TiSi₂ (titanium disilicide) [Fddd, No. 70], O atoms dispersed at random in the lattice interstices, defect-to-lattice-site ratio 2.9:100 by PBEsol (remark: the interstitials may not be on their most stable site) → shortest O–O distance 2.56 Å, closest O···Ti contact 2.16 Å, closest O···Si contact 1.69 Å, shortest Ti–Ti distance 3.05 Å, closest Ti···Si contact 2.43 Å, shortest Si–Si distance 2.31 Å
Ir [Fm-3m], randomly placed interstitial O atoms, 5.8 per 100 lattice sites by PBEsol → shortest O–O distance 2.65 Å, closest O···Ir contact 1.94 Å, shortest Ir–Ir distance 2.45 Å
NiAl [Pm-3m], randomly placed interstitial O atoms, 11.8 per 100 lattice sites by PBEsol → shortest O–O distance 2.37 Å, closest O···Al contact 1.75 Å, closest O···Ni contact 1.86 Å, shortest Al–Al distance 2.65 Å, closest Al···Ni contact 2.24 Å, shortest Ni–Ni distance 2.32 Å
Ni₂Si (dinickel silicide) [Pnma, No. 62], O atoms dispersed at random in the lattice interstices, defect-to-lattice-site ratio 12.0:100 by PBEsol (remark: a cell changed shape, which a film might not allow; not fully relaxed) → shortest O–O distance 2.78 Å, closest O···Si contact 1.72 Å, closest O···Ni contact 1.93 Å, shortest Si–Si distance 2.86 Å, closest Si···Ni contact 2.17 Å, shortest Ni–Ni distance 2.36 Å
TaC (tantalum carbide) [Fm3̄m, No. 225], O randomly substituted for C, concentration 24% on the carbon sublattice, 12.0 per 100 sites overall by PBEsol → shortest O–O distance 2.31 Å, closest O···C contact 2.75 Å, closest O···Ta contact 2.01 Å, shortest C–C distance 3.05 Å, closest C···Ta contact 2.04 Å, shortest Ta–Ta distance 2.77 Å
Ni₂Al₃ [P3̄m1, No. 164], O atoms dispersed at random in the lattice interstices, 3.0 defects per 100 lattice sites, starting position selected by DFT screening by PBEsol (remark: the interstitials may not be on their most stable site; many interstitials left their starting site) → shortest O–O distance 2.62 Å, closest O···Ni contact 1.91 Å, closest O···Al contact 1.79 Å, shortest Ni–Ni distance 2.47 Å, closest Ni···Al contact 2.27 Å, shortest Al–Al distance 2.63 Å
Rh₆₅O₃₅ as a non-crystalline solid, melt-and-quench method by PBEsol (remark: a learned potential made the glass) → shortest O–O distance 2.40 Å, smallest distance between oxygen and rhodium atoms 1.87 Å, shortest Rh–Rh distance 2.41 Å
PtSi (platinum silicide) [Pnma, No. 62], O atoms dispersed at random in the lattice interstices, defect-to-lattice-site ratio 6.0:100 by PBEsol (remark: the perfect host distorts too; many defects may have changed form on relaxing) → shortest O–O distance 3.20 Å, closest O···Pt contact 2.03 Å, closest O···Si contact 1.65 Å, shortest Pt–Pt distance 2.50 Å, closest Pt···Si contact 2.26 Å, shortest Si–Si distance 2.52 Å
Ta₂N (ditantalum nitride) [P3̄m1, No. 164], O randomly substituted for N, concentration 18% on the nitrogen sublattice, 6.1 per 100 sites overall by PBEsol (remark: a cell changed shape, which a film might not allow) → shortest O–O distance 2.82 Å, closest O···N contact 2.83 Å, closest O···Ta contact 2.19 Å, shortest N–N distance 2.88 Å, closest N···Ta contact 2.14 Å, shortest Ta–Ta distance 2.74 Å
Ti (titanium) [P6₃/mmc, No. 194], O atoms dispersed at random in the lattice interstices, defect-to-lattice-site ratio 6.2:100 by PBEsol → shortest O–O distance 2.90 Å, closest O···Ti contact 2.03 Å, shortest Ti–Ti distance 2.77 Å
WC (tungsten carbide) [P6̄m2, No. 187], O randomly substituted for C, concentration 12% on the carbon sublattice, 5.9 per 100 sites overall by PBEsol → shortest O–O distance 2.79 Å, closest O···C contact 2.79 Å, closest O···W contact 2.16 Å, shortest C–C distance 2.82 Å, closest C···W contact 2.12 Å, shortest W–W distance 2.74 Å
W [Im-3m], randomly placed interstitial O atoms, 6.0 per 100 lattice sites by PBEsol → shortest O–O distance 2.25 Å, closest O···W contact 1.93 Å, shortest W–W distance 2.47 Å